First-principles data

According to r²SCAN, Na2AlGaTe4 [Pc] has a directionally averaged hole effective mass (harmonic mean) of 0.477 m_e.